{"compound": "cubic Cd8Te7Se", "space_group": "#216", "system": "Zn interstitial defect", "method": "the study of a defect in DD-RSH-CAM (with r²SCAN+rVV10's lattice and size correction)", "donor level below the CBM (DD-RSH-CAM) [eV]": 0.26, "min(ET − EV, EC − ET) for the deepest defect level in DD-RSH-CAM [eV]": 0.26}
{"compound": "tetragonal Ba16YZr7O32", "space_group": "#123", "method": "r2SCAN meta-GGA", "remark": "the magnetic order is undecided", "max. atomic moment [Bohr magnetons]": 0.26, "saturation magnetization [T]": 0.01, "absolute spin polarisation at the Fermi level [%]": 52, "min(E_non-FM) − EFM [meV per magnetic atom]": -1}
{"compound": "tetragonal Fe14InSn", "space_group": "#123", "method": "r2SCAN meta-GGA", "max. atomic moment [Bohr magnetons]": 3.01, "saturation magnetization [T]": 2.13, "absolute spin polarisation at the Fermi level [%]": 57, "min(E_non-FM) − EFM [meV per magnetic atom]": 40}
{"compound": "orthorhombic V5GaC2 (103) surface", "space_group": "#71", "method": "r2SCAN meta-GGA", "vacuum work function [eV]": 4.93}